First-principles data

formula	symmetry	theory	ΔEf [eV/atom]
LaMg6Sn6	Immm	DFT (r2SCAN)	-0.24
CuIr4La2Ge3	P-4m2, #115	DFT (r2SCAN)	-0.76
AuZrHfN	Cmcm, #63	DFT (r2SCAN)	-1.31
PaCeRb2Se4	P2/m, #10	r2SCAN+rVV10	-1.77
InFe2Sc	Pmma, #51	DFT (r2SCAN)	-0.20
Mg2RuSi	P63/mmc	DFT (r2SCAN)	-0.34
ScCo3GeC	P6/mmm	DFT (r2SCAN)	-0.29
InZn5Mg6	P2/m, #10	DFT (r2SCAN)	-0.06
AlZr2Sc	P4/mmm, #123	DFT (r2SCAN)	-0.27
Sr2GaCmO5	Fmmm, #69	DFT (r2SCAN)	-2.92
Y2Pt5Cu2Au	P4/mbm	DFT (r2SCAN)	-0.79
CdCeFrSe3	Cmcm, #63	r2SCAN+rVV10	-1.59